monoclinic C<sub>10</sub>H<sub>10</sub>Cl<sub>2</sub>N<sub>2</sub>S<sub>2</sub>Zn (#15) / r2SCAN+rVV10 / average QTAIM charge of N -1.34 e / average QTAIM charge of H 0.19 e / average QTAIM charge of Zn 1.05 e / average QTAIM charge of C 0.15 e / average QTAIM charge of S -0.19 e / average QTAIM charge of Cl -0.69 e
hexagonal AsGeN<sub>2</sub>Ti<sub>4</sub> (#187) / r2SCAN meta-GGA / average QTAIM charge of Ti 1.53 e / average QTAIM charge of Ge -1.10 e / average QTAIM charge of As -1.22 e / average QTAIM charge of N -1.91 e
LiCuO (I4/mmm) / r2SCAN meta-GGA / average QTAIM charge of Li 0.89 e / average QTAIM charge of Cu 0.47 e / average QTAIM charge of O -1.36 e
orthorhombic Al<sub>2</sub>MgSrZn (#44) / r2SCAN meta-GGA / average QTAIM charge of Sr 1.33 e / average QTAIM charge of Mg 1.40 e / average QTAIM charge of Zn -1.54 e / average QTAIM charge of Al -0.60 e
tetragonal CaGa<sub>3</sub>Pt (#107) / r2SCAN meta-GGA / average QTAIM charge of Ca 1.43 e / average QTAIM charge of Pt -1.50 e / average QTAIM charge of Ga 0.02 e
monoclinic F<sub>7</sub>La<sub>5</sub>O<sub>4</sub> (#5) / r2SCAN meta-GGA / average QTAIM charge of La 2.25 e / average QTAIM charge of O -1.36 e / average QTAIM charge of F -0.83 e
orthorhombic CaFeNi<sub>2</sub>O<sub>12</sub>P<sub>3</sub> (#74) / r2SCAN+U / average QTAIM charge of Ca 1.72 e / average QTAIM charge of Ni 1.41 e / average QTAIM charge of Fe 2.04 e / average QTAIM charge of P 3.87 e / average QTAIM charge of O -1.51 e
Ca5Ag2Ga (I4/mcm) / r2SCAN meta-GGA / average QTAIM charge of Ca 1.27 e / average QTAIM charge of Ag -1.74 e / average QTAIM charge of Ga -2.85 e
tetragonal Cu<sub>2</sub>Ge (#139) / r2SCAN meta-GGA / average QTAIM charge of Cu 0.03 e / average QTAIM charge of Ge -0.05 e
tetragonal MgSn<sub>8</sub>Sr<sub>2</sub> (#123) / r2SCAN meta-GGA / average QTAIM charge of Sr 1.31 e / average QTAIM charge of Mg 1.54 e / average QTAIM charge of Sn -0.52 e
tetragonal As<sub>4</sub>La<sub>2</sub>Ni<sub>3</sub>Zn (#115) / r2SCAN meta-GGA / average QTAIM charge of La 1.56 e / average QTAIM charge of Ni -0.15 e / average QTAIM charge of Zn 0.37 e / average QTAIM charge of As -0.76 e
orthorhombic KLiMoO<sub>4</sub>·H<sub>2</sub>O (#61) / r2SCAN meta-GGA / average QTAIM charge of K 0.89 e / average QTAIM charge of Li 0.90 e / average QTAIM charge of Mo 2.70 e / average QTAIM charge of O -1.15 e / average QTAIM charge of H 0.63 e
trigonal AcB<sub>2</sub>O<sub>6</sub>Rb<sub>3</sub> (#164) / r2SCAN meta-GGA / average QTAIM charge of Rb 0.85 e / average QTAIM charge of Ac 2.32 e / average QTAIM charge of B 2.39 e / average QTAIM charge of O -1.61 e
orthorhombic BiHfZr (#62) / r2SCAN meta-GGA / average QTAIM charge of Hf 0.56 e / average QTAIM charge of Zr 0.94 e / average QTAIM charge of Bi -1.49 e
SnTe (R3m) / r2SCAN+rVV10 / average QTAIM charge of Sn 0.68 e / average QTAIM charge of Te -0.68 e
orthorhombic P<sub>4</sub>Ra<sub>3</sub> (#43) / r2SCAN+rVV10 / average QTAIM charge of Ra 1.36 e / average QTAIM charge of P -1.02 e
monoclinic Ag<sub>2</sub>Ba<sub>2</sub>Ca<sub>3</sub> (#12) / r2SCAN meta-GGA / average QTAIM charge of Ba 0.83 e / average QTAIM charge of Ca 0.84 e / average QTAIM charge of Ag -2.09 e
rhombohedral C<sub>3</sub>OS<sub>3</sub>Sc<sub>8</sub> (#166) / r2SCAN meta-GGA / average QTAIM charge of Sc 1.65 e / average QTAIM charge of C -2.37 e / average QTAIM charge of O -1.51 e / average QTAIM charge of S -1.51 e
Cr2Rh6Pt (C2/m) / r2SCAN meta-GGA / average QTAIM charge of Cr 1.03 e / average QTAIM charge of Rh -0.24 e / average QTAIM charge of Pt -0.63 e
La4AsS3 (I4/mmm) / r2SCAN+rVV10 / average QTAIM charge of La 1.60 e / average QTAIM charge of As -1.81 e / average QTAIM charge of S -1.54 e
AgMn4S8 (F-43m) / r2SCAN meta-GGA / average QTAIM charge of Ag 0.48 e / average QTAIM charge of Mn 1.35 e / average QTAIM charge of S -0.74 e
Ba5Ga4Te4S7 (Imm2) / r2SCAN+rVV10 / average QTAIM charge of Ba 1.48 e / average QTAIM charge of Ga 1.02 e / average QTAIM charge of Te -0.80 e / average QTAIM charge of S -1.18 e
tetragonal Co<sub>2</sub>Ge<sub>2</sub>Y (#139) / r2SCAN meta-GGA / average QTAIM charge of Y 1.74 e / average QTAIM charge of Co -0.30 e / average QTAIM charge of Ge -0.57 e
La3AuTe2 (C2/m) / r2SCAN+rVV10 / average QTAIM charge of La 1.54 e / average QTAIM charge of Au -1.83 e / average QTAIM charge of Te -1.40 e
monoclinic MgO<sub>7</sub>P<sub>2</sub>Sr (#14) / r2SCAN meta-GGA / average QTAIM charge of Sr 1.71 e / average QTAIM charge of Mg 1.78 e / average QTAIM charge of P 3.88 e / average QTAIM charge of O -1.61 e
monoclinic NaRbS<sub>3</sub>Zr (#15) / r2SCAN+rVV10 / average QTAIM charge of Rb 0.83 e / average QTAIM charge of Na 0.86 e / average QTAIM charge of Zr 2.14 e / average QTAIM charge of S -1.27 e
hexagonal CuF<sub>3</sub> (#182) / r2SCAN meta-GGA / average QTAIM charge of Cu 1.78 e / average QTAIM charge of F -0.59 e
tetragonal AsGe<sub>3</sub>Pd<sub>4</sub>Sr<sub>2</sub> (#115) / r2SCAN meta-GGA / average QTAIM charge of Sr 1.42 e / average QTAIM charge of Pd -0.62 e / average QTAIM charge of Ge 0.00 e / average QTAIM charge of As -0.38 e
hexagonal Ce<sub>5</sub>Si<sub>3</sub> (#193) / r2SCAN meta-GGA / average QTAIM charge of Ce 1.11 e / average QTAIM charge of Si -1.85 e
C10H12F6O6 (P21) / r2SCAN+rVV10 / average QTAIM charge of C 0.92 e / average QTAIM charge of H 0.17 e / average QTAIM charge of O -1.19 e / average QTAIM charge of F -0.68 e
monoclinic MgO<sub>4</sub>Ti<sub>2</sub> (#4) / r2SCAN+U / average QTAIM charge of Mg 1.76 e / average QTAIM charge of Ti 2.00 e / average QTAIM charge of O -1.44 e
hexagonal Ag<sub>3</sub>BaMg (#194) / r2SCAN meta-GGA / average QTAIM charge of Ba 1.30 e / average QTAIM charge of Mg 1.44 e / average QTAIM charge of Ag -0.91 e